Simulation summary

compound & space group & case & method & remark & result \\
\hline
Sc3MgRu2 & P4/mmm & r2SCAN structure & PBEsol + Boltzmann transport with a constant mean free path & not checked against measurements & transverse ordinary magnetoresistance Δρ/ρ0 (three-axis mean, B × mean free path = 100 T·nm) 2.1 %; transverse ordinary magnetoresistance Δρ/ρ0 (three-axis mean, B × mean free path = 1000 T·nm) 35 %; orbital magnetoresistance with field parallel to current (average of three axes, B times mean free path = 100 T nm) 0.46 %; orbital magnetoresistance with field parallel to current (average of three axes, B times mean free path = 1000 T nm) 6.5 % \\
ZrNi4P2 & P42/mnm & r2SCAN structure & HSE06 & - & specific Sharvin conductance, (001) plane 0.625 ×10¹⁵ S/m²; specific Sharvin conductance, (100) plane 0.612 ×10¹⁵ S/m²; specific Sharvin conductance, (110) plane 0.649 ×10¹⁵ S/m²; specific Sharvin conductance, (101) plane 0.634 ×10¹⁵ S/m²; specific Sharvin conductance, (111) plane 0.639 ×10¹⁵ S/m² \\
bare Al(111) & - & surface Al atom (bonded to 6 Al, and to C of the adsorbate; 0.7 Å above the adsorbate-free surface's top heavy atom) beside reacted GaMe3 (split into C2H6Ga (on Al) and CH3 (on Al)), coverage 0.91 per nm² & r²SCAN ΔSCF on r²SCAN+rVV10 geometries & its lab check passed, but had no case like this; other products may be lower & binding energy of the Al 2p3/2 photoemission line (zero at the Fermi level, calibrated using one measured line) 72.54 eV; XPS chemical shift of Al 2p3/2 from the substrate component -0.11 eV; initial-state component of the Al 2p3/2 binding energy shift with respect to the substrate line -0.19 eV; relaxation contribution to the Al 2p3/2 chemical shift with respect to the substrate peak 0.08 eV \\
α-alumina & R-3c & nearest-neighbor N_{O}–Cl_{O} pair, q = +2 & r2SCAN & such values missed their lab check & O 1s binding energy shift relative to defect-free bulk in the initial-state approximation (single atom 2.4 Å from the defect centre) 0.53 eV; mean O 1s BE shift vs. defect-free bulk in the initial-state approximation (2 atoms 2.5 Å from the defect centre, lower-valued of 2 groups at this distance) 0.79 eV; initial-state O 1s core-level shift (CLS, binding-energy scale) from pristine bulk for one atom in the shell 2.5 Å from the defect center, higher in value of the shell's 2 site classes 0.99 eV; O 1s binding energy shift relative to defect-free bulk in the initial-state approximation (single atom 3.0 Å from the defect centre) 0.63 eV; O 1s binding energy shift relative to defect-free bulk in the initial-state approximation (single atom 3.1 Å from the defect centre) 1.18 eV; initial-state O 1s BE shift vs. pristine bulk (one atom at 3.2 Å from the defect center, lower-valued of 2 distinct environments there) 0.69 eV \\
a-InGaZnO4 model prepared by cooling at 270 K/ps & - & O atom (bonded to 1 In, 1 Ga and 2 Zn at 1.91 to 2.29 Å), pristine structure from quench run 8 & HSE06 on r²SCAN geometries & such values missed their lab check; a learned potential made the glass & ¹⁷O quadrupolar coupling constant C_Q -4.44 MHz \\
HfZrO4 & Pc & interstitial H, polar orthorhombic phase, Hf and Zr in alternate (001) planes, charge +1, C1 symmetry, local vibrational mode: the 2nd highest of 3, a bend or wag of H across its bond to O & HSE06 at r²SCAN's lattice & - & harmonic wavenumber 972 cm^-1 \\
the reaction SiFCH3* → SiCH3* + F* on Mo(110) & - & - & optB88-vdW//rev-vdW-DF2 & the same calculation in rev-vdW-DF2 missed its lab check & activation barrier relative to the adsorbed reactant 0.14 eV \\
dissociative electron attachment to gas-phase SiH(NCO) yielding Si(NCO)⁻ + H & - & - & B2GP-PLYP-D3(BJ)//ωB97X-D3(BJ) & not checked against measurements & 0 K thermochemical limit for the reaction 1.80 eV \\
the reaction Mo(N(CH3)2)4(NH2)* → Mo(N(CH3)2)4(NH)* + H* on Mo/N-terminated β-Mo2N(001) & - & - & optB88-vdW//rev-vdW-DF2 & this method puts whole depositions too far uphill & energy of reaction with all species adsorbed separately -0.41 eV \\
rocksalt MgO with 4 Mg replaced by Ba in a supercell of 16 formula units & - & one SQS supercell relaxed to zero stress, P1 symmetry, pseudocubic a ≤ b ≤ c & PBEsol on r²SCAN+rVV10 geometries & this method missed its lab check; the rock-salt cell is probably only metastable; the rock-salt cell is partly reconstructed & a-axis high-frequency permittivity ε∞ 3.73; ε∞ along b 3.84; optical-frequency dielectric constant for E ∥ c 3.72 \\
the gas-phase dissociation GeCl(NH2)2 → Ge(NH2)2 + Cl & - & - & ωB97M-V//ωB97X-D3(BJ) & not checked against measurements & BDE(0 K) 1.97 eV \\
the Σ9 (111)/(-1-15)[1-10] asymmetric tilt grain boundary in rock-salt MgO & - & - & r2SCAN & - & radius of the largest interstitial hole, to the nearest nucleus 3.38 angstrom \\
CH3C(C)CHC(CH3)CHO/Ru(0001) adsorption system & - & - & rev-vdW-DF2 & - & Bader charge on the adsorbate (net) -1.06 e; adsorption-induced work function change at a coverage of one adsorbate per 1.02 nm² -0.93 eV; upper end of the adsorbate's harmonic vibrational spectrum 3003 cm^-1 \\
amorphous TiO2 with 4.1 OH per nm² & - & reaction C5H7O2* + H2 → Hacac + H* at a full inhibitor layer of acetylacetone (enol) (bound by Hacac + OH* → C5H7O2* + H2O; 2.0 per nm²), 1.46 nm² cell, gas at 10 Pa & transition-state theory on r²SCAN+rVV10 & this method missed its lab check on layers' densities and losses; one patch of a glass that a learned potential made & log10 of the reactive uptake coefficient at 250 °C -19.3 \\
Zn+Si co-substituted AlN in the zinc blende structure (cation site fractions: Zn 12.5%, Si 12.5%) & - & cell and ions relaxed to zero stress, single Al36Zn6Si6N48 SQS cell & PBEsol & not checked against measurements & energy referenced to the wurtzite polymorph -13.8 meV per formula unit \\
gaseous GaMe(OH2)⁺ & - & doublet, cation of: aqua(methyl)gallium & ωB97X-D3(BJ) & - & ZPE 1.625 eV; minimum harmonic frequency ω_min 79 cm^-1; harmonic wavenumber of the highest-frequency mode 3862 cm^-1 \\
loss of one H atom from adsorbed CH3N(C)CH2CN(CH2)CH3 to the Ni(111) surface, leaving CH3N(C)CH2CN(CH)CH3* and H* & - & - & harmonic transition-state theory on optB88-vdW//rev-vdW-DF2 & the same calculation in rev-vdW-DF2 missed its lab check on barriers & lg(k_fwd/s⁻¹) at 200 °C 7.8; lg(k_fwd/s⁻¹) at 300 °C 8.8; lg(k_fwd/s⁻¹) at 400 °C 9.6; log10 of the backward rate constant in site⁻¹ s⁻¹ at 300 °C and unit coverages 7.4 \\
gaseous C5F12⁻ & - & doublet, much stretched, anion of: perfluoropentane & ωB97X-D3(BJ) & - & ZPE 1.709 eV \\
reaction Ti(N(CH3)2)4(g) + 7 AlH3(N(CH3)3)(g) → Al3Ti(s) + 4 AlH2(N(CH3)2)(g) + 7 N(CH3)3(g) + 13/2 H2(g) & - & - & optB88-vdW//rev-vdW-DF2 & this method missed its lab check, putting depositions too far uphill & reaction energy without zero-point or thermal corrections 3.12 eV; reaction free energy at 200 °C with each gas at 1 bar -3.10 eV; reaction free energy at 300 °C with each gas at 1 bar -4.28 eV; reaction free energy at 400 °C with each gas at 1 bar -5.47 eV \\
an O vacancy near the interface of HfO2 on GaN(0001) & - & 2.5 Å into the amorphous HfO2 from interface 1, the Ga face, (0001), of GaN against HfO2, at a site bonded to 3 Hf & HISS & one site in one model; the defect moves or rebonds away from this site; a lower structure may be missing; the same calculation in HSE06 missed its lab check & +2/0 trap level above the GaN valence band edge 3.74 eV \\
chlorine-on-oxygen substitutional defect in amorphous indium-gallium-zinc oxide (In:Ga:Zn molar ratio of 1:4:1) & - & EF at the CB minimum, chemical potentials set to half the Cl2 and O2 energies, oxygen site previously 1.91 Å from Ga, 1.92 Å from Zn and 2.44 Å from In & r2SCAN & a learned potential made the glass; not checked against measurements; one site in one model & energy of formation for charge state +1 1.09 eV \\
hexagonal Os (osmium) & P6_3/mmc & - & PBEsol + Boltzmann transport & - & a-axis phonon-limited resistivity at 295 K 7.81 micro-ohm cm; ρph along the c axis at 295 K 5.31 micro-ohm cm; direction-averaged phonon-limited resistivity at 295 K 6.75 micro-ohm cm \\
non-crystalline In–Ga–Zn oxide with [In]:[Ga]:[Zn] = 10:1:1 & - & In atom (bonded to 5 O; 3.14 Å from the defect) at an O vacancy holding one H (charge +1; as H on metal; the missing O was bonded to 2 In and 1 Ga; nearest metals Ga at 2.0 Å, In at 2.4 Å, In at 2.7 Å, In at 3.1 Å and In at 3.3 Å) & LAK on r²SCAN geometries & such values missed their lab check, which had only other elements; a learned potential made the glass & quadrupole coupling constant C_Q of ¹¹⁵In -112 MHz \\
gaseous HfCl2Br2⁻ & - & doublet, anion of: dibromodichlorohafnium & ωB97X-D3(BJ) & - & distance from the hafnium centre to a ligand chlorine atom 2.408 angstrom; distance from the hafnium centre to a ligand bromine atom 2.563 angstrom; θ_Br-Hf-Br 139 °; θ_Br-Hf-Cl 97 °; θ_Cl-Hf-Cl 139 ° \\
anatase TiO2:V,N (2 V replacing Ti, 2 N replacing O, 8-formula-unit cell) & - & energetically preferred among sampled configurations, mechanically free, P21 structure, axes a ≤ b of the anatase parent cell & PBEsol & the same calculation in r2SCAN+rVV10 missed its lab check; the cell is polar, so this may be a frozen ferroelectric's response & soft phonon frequency for polarization along a 236 cm^-1; frequency of the b-polarised soft phonon 236 cm^-1; soft-mode frequency ωs in the c direction 277 cm^-1; Δε_soft/ε_ion along a 0.10; relative contribution of the soft mode to the lattice dielectric constant along b 0.10; relative weight of the soft mode in the phonon part of the permittivity (E ∥ c) 0.44 \\
gaseous GeF4(OH2) & - & name: aquatetrafluorogermanium & B2GP-PLYP-D3(BJ)//ωB97X-D3(BJ) & not checked against measurements & VIE 14.20 eV; EA (vertical) 0.07 eV; adiabatic electron affinity for forming the anion as weakly bound fragments 1.58 eV; vertical photodetachment energy of the anion (loosely associated fragments) 4.20 eV \\
isolated system of one neutral chromium atom and one neutral platinum atom & - & lowest-lying state found, classical elastic scattering, repulsive part of the interaction, vs. relative kinetic energy & scalar-relativistic LDA & not checked against measurements & transport cross-section σtr at E = 100 eV 4.08 Å²; transport cross-section σtr at E = 300 eV 2.69 Å²; transport cross-section σtr at E = 1000 eV 1.56 Å²; transport cross-section σtr at E = 3000 eV 0.858 Å² \\
the reaction Rh(acac)(CO)* → Rh(acac)* + CO* on Si-terminated MnP-type RhSi(011) (axes b < a < c) & - & acac: acetylacetonate & rev-vdW-DF2 & this method missed its lab check & activation barrier relative to the adsorbed reactant 0.97 eV \\
Si_ad on Pd/Si-terminated Pd2Si(10-10) (Fe2P prototype) & - & ideal bulk truncation, energetically most favorable termination & PBEsol + transition-state theory with r²SCAN vibrations & the same calculation in r2SCAN missed its lab check on pure metals' adatoms; the vibrations may not be converged with the k-points; the crystal distorts easily, so it may depend on the cell; may be far off, as the crystal is nearly unstable & log10 of the defect diffusivity along [001] in cm²/s at 300 °C -9.3; lg(δD) for surface mass transport parallel to [001], δD in cm³/s, T = 100 °C, stoichiometric crystal -33.0; lg(δD) for surface mass transport parallel to [001], δD in cm³/s, T = 300 °C, stoichiometric crystal -25.0; lg(δD) for surface mass transport parallel to [001], δD in cm³/s, T = 400 °C, stoichiometric crystal -22.9 \\
the reaction Mo(CH3C(CH2)(CH3)N)((CH3)3CN)* → Mo((CH3)3CN)* + CH3C(CH2)(CH3)N* on Si-terminated tetragonal MoSi2(112) & - & - & harmonic transition-state theory on optB88-vdW//rev-vdW-DF2 & the same calculation in rev-vdW-DF2 missed its lab check on barriers; the surface itself rearranges; a much lower path may exist; no saddle, and the path may rise further & log10 of the backward rate constant in site⁻¹ s⁻¹ at 300 °C and unit coverages 2.8 \\
non-crystalline In–Ga–Zn oxide with [In]:[Ga]:[Zn] = 3:2:1 & - & O atom (of a hydroxyl; neighbours Zn at 2.05 Å (which has 5 O), In at 2.16 Å (6 O), In at 2.63 Å (6 O); H at 0.975 Å; 0.97 Å from the defect) at interstitial H (charge +1; as a hydroxyl; nearest metals Zn at 2.4 Å, Ga at 2.5 Å, In at 2.6 Å, In at 2.9 Å and Ga at 3.0 Å) & HSE06 on r²SCAN geometries & such values missed their lab check; a learned potential made the glass & ¹⁷O quadrupolar coupling constant C_Q -5.74 MHz; EFG asymmetry parameter η 0.86 \\
O vacancy near the interface of SiO2 on a Si0.75Ge0.25(001) layer strained to the Si lattice & - & within a-SiO2, 4.5 Å beyond interface 2, first shell of 2 Si & HSE06 & one site in one model; not converged with the cell's size; this method missed its lab check & U_eff = E(q+1) + E(q−1) − 2E(q) at q = +1 -2.02 eV \\